## gold/InGaP₂(001)
r2SCAN with HSE06 band edges results
remark: this method failed a lab check: a barrier's change between two contacts on one III–V crystal; this method failed a lab check: a barrier's change between two nitrides or other such compounds on Si or Ge
φ_Bn: 1.03 eV
φ_Bp: 0.701 eV

## cubic calcium oxide (100) with a cubic nickel monoaluminide (110) overlayer
r2SCAN+rVV10 results
remark: this method failed a lab check: work of separation
work of separation W_sep: 0.848 J/m²

## cubic potassium chloride (110) grown on rhombohedral copper indium oxide (011̄2)
r2SCAN+rVV10 with HSE06 band edges results
barrier height for holes going from KCl to CuInO₂: -2.99 eV
barrier height for electrons going from CuInO₂ to KCl: 1.92 eV

## Sc₂O₃ in R3̄c
r2SCAN results
total magnetic moment per atom: 0.00 Bohr magnetons per atom

## cubic zinc aluminate (100) with a cubic zinc selenide (100) overlayer, lattice match 2
r2SCAN+rVV10 results
smallest cross-interface atomic separation: 1.94 Å
interface dipole: 0.859 eV

## junction between In₀.₁₂₅Ga₀.₈₇₅As₀.₆₈₇₅P₀.₃₁₂₅ and AlAs₀.₈₇₅P₀.₁₂₅, strained to GaAs (001)
HSE06+SOC results
barrier height for electrons going from In₀.₁₂₅Ga₀.₈₇₅As₀.₆₈₇₅P₀.₃₁₂₅ to AlAs₀.₈₇₅P₀.₁₂₅: 0.0157 eV
barrier height for holes going from In₀.₁₂₅Ga₀.₈₇₅As₀.₆₈₇₅P₀.₃₁₂₅ to AlAs₀.₈₇₅P₀.₁₂₅: 0.519 eV
computed bandgap of In₀.₁₂₅Ga₀.₈₇₅As₀.₆₈₇₅P₀.₃₁₂₅: 1.44 eV
computed bandgap of AlAs₀.₈₇₅P₀.₁₂₅: 1.97 eV

## zirconium monogermanide/silicon(001)
r2SCAN results
areal energy density of the interface: 0.795 J/m²

## Na₃CuTa₄O₁₂ in P4₂/nmc
HSE06 results
computed min. direct gap: 1.25 eV
computed band gap with SOC: 1.18 eV

## Zr₉O₁₀ in C2
HSE06 results
computed min. direct gap: 0.78 eV

## rhombohedral Sr₃P₂O₈(0001) with a hexagonal ruthenium(0001) overlayer
r2SCAN+rVV10 results
remark: this method failed a lab check: work of separation
work of separation W_sep: 0.634 J/m²

## Fm-3m ScS(100) on Fm-3m SrO(100)
r2SCAN+rVV10 with HSE06 band edges results
remark: this method failed a lab check: a barrier's change between two metals on one substrate
φ_Bn: -0.0539 eV
φ_Bp: 4.83 eV

## cubic YNiSb(100) with a cubic calcium telluride (100) overlayer
r2SCAN+rVV10 results
work of separation W_sep: 1.57 J/m²
smallest cross-interface atomic separation: 2.70 Å
interface dipole: -0.642 eV

## cubic rubidium hexachloroplatinate (111) with a cubic hafnium oxide (111) overlayer
r2SCAN+rVV10 results
work of separation W_sep: 0.361 J/m²
smallest cross-interface atomic separation: 3.26 Å
interface dipole: 0.651 eV

## cubic rubidium iodide (110) grown on orthorhombic CsS(101)
r2SCAN+rVV10 with HSE06 band edges results
barrier height for holes going from RbI to CsS: -1.93 eV
barrier height for electrons going from CsS to RbI: -0.0321 eV

## orthorhombic silicon triboride (110) with a cubic titanium nitride (100) overlayer
r2SCAN+rVV10 results
remark: this method failed a lab check: work of separation
work of separation W_sep: 1.67 J/m²

## TaW₂B₆ in R3̄m
r2SCAN results
enthalpy of formation: -0.44 eV atom⁻¹